Simulation summary

Ba11Co4O20 (P422); r2SCAN+U; density 5.47 g/cm³; energy above competing phases 82 meV/atom; states at Fermi level 0.36 per eV per atom
lithium oxalate (#2); DFT (r2SCAN); volume 9.8 Å³/atom
romanechite-type Na2Mn5O10; r2SCAN+U; density 4.17 g/cm³
Cr2MoO6 (#136); r2SCAN+U; energy of formation -2.17 eV/atom
iron(III) bromide (#148); r2SCAN+U+rVV10; volume 27.5 Å³/atom
Hf5Sn2Te4S8 (#12); r2SCAN+rVV10; volume 26.8 Å³/atom
Cs3Al7O12 (#160); DFT (r2SCAN); theoretical band gap 2.22 eV
TaIrSi (F-43m), compare: structure; RPBE against the same structure; energy in RPBE above the lower structure in its try's report 69 meV per atom
NiAs-type PtSb (P63/mmc); DFT (r2SCAN); density 12.59 g/cm³; energy above competing phases 12 meV/atom; cohesive energy 4.54 eV/atom; states at Fermi level 0.45 per eV per atom
HfZrPt2 (Amm2); DFT (r2SCAN); energy of formation -1.21 eV/atom
LuCdAl (#74); DFT (r2SCAN); volume 20.9 Å³/atom
Cs2CdIBr3 (#11); r2SCAN+rVV10; density 4.27 g/cm³; energy above competing phases 18 meV/atom; cohesive energy 2.83 eV/atom